First-principles data

In2CO [I-42d] | vdW-DF-cx | enthalpy of formation: -0.18 eV/atom
PdPtNi$_{2}$GeSi [#99] | MACE-MPA-0 (machine-learned potential) | enthalpy of formation: -0.53 eV/atom